HSE gives Y2C3N6 (C2/m) a smallest first-neighbour distance of carbon of 1.203 angstrom and a maximum first-shell bond length around carbon of 1.237 angstrom.

HSE predicts that Si3GeC6 (Cm) has a smallest first-neighbour distance of carbon of 1.611 angstrom and a maximum first-shell bond length around carbon of 1.917 angstrom.